Calculated properties

Formula; Symmetry; System; Theory; Result
hexagonal OZn; P6_3mc, No. 186; +1% biaxial strain in the (11-20) plane; Tersoff (force field); "energy relative to the unstrained cell 1.794 meV/atom; mean in-plane stress, positive in tension 2.557 GPa"
trigonal ordered W0.75Mo0.25S0.75Se1.25; P3m1, No. 156; +2% biaxial strain in the (0001) plane; rVV10; "energy relative to the unstrained cell 11.02 meV/atom; mean in-plane stress, positive in tension 4.219 GPa"
monoclinic ordered Cd0.5Hg0.25Zn0.25Se; Cm, No. 8; -1.6% biaxial strain in the (001) plane; PET-OMat-S (machine-learned potential); "energy relative to the unstrained cell 2.788 meV/atom; mean in-plane stress, positive in tension -0.985 GPa"
tetragonal ordered Mg0.5Cd0.25Zn0.25O; P4mm, No. 99; -4.5% biaxial strain in the (001) plane, other dimensions held; GGA-PBEsol; "energy relative to the unstrained cell 58.76 meV/atom; mean in-plane stress, positive in tension -21.39 GPa"
trigonal Br6LaRbSn; P312, No. 149; -1% biaxial strain in the (11-20) plane; GGA-PBEsol; "energy relative to the unstrained cell 0.221 meV/atom; mean in-plane stress, positive in tension -0.087 GPa"
rhombohedral ordered Mg0.4Cd0.6Se0.2Te0.8; R3m, No. 160; +2.4% biaxial strain in the (10-10) plane; r2SCAN meta-GGA; "energy relative to the unstrained cell 7.221 meV/atom; mean in-plane stress, positive in tension 1.439 GPa"
trigonal ordered Al0.25Ga0.75P; P3m1, No. 156; +5.4% shear strain between [0001] and [1-100]; r2SCAN meta-GGA; "energy relative to the unstrained cell 8.263 meV/atom; shear stress 2.401 GPa"
Cs2LiInCl6; P-3m1; -0.75% uniaxial strain along [1-100]; PET-OMat-S (machine-learned potential); "energy relative to the unstrained cell 0.109 meV/atom; uniaxial stress, positive in tension -0.154 GPa"
LaNbO4; I41/a; -1.5% uniaxial strain along [001]; SOGGA; "energy relative to the unstrained cell 1.445 meV/atom; uniaxial stress, positive in tension -2.004 GPa"
KCuCl2; R-3m; +2% biaxial strain in the (0001) plane, other dimensions held; r2SCAN meta-GGA; "energy relative to the unstrained cell 1.687 meV/atom; mean in-plane stress, positive in tension 0.366 GPa"
trigonal Ca2In2S5; P-3m1, No. 164; +1.6% biaxial strain in the (0001) plane, other dimensions held; vdW-DF2; "energy relative to the unstrained cell 3.867 meV/atom; mean in-plane stress, positive in tension 1.455 GPa"
post-perovskite GeMgO3; -; -2% biaxial strain in the (010) plane; rigid-ion Morse (force field); "energy relative to the unstrained cell 12.42 meV/atom; mean in-plane stress, positive in tension -10.97 GPa"